Computed values

1. NbRu2Al (P4/mmm): PET-OMat-S (machine-learned potential) energy of formation -0.55 eV per atom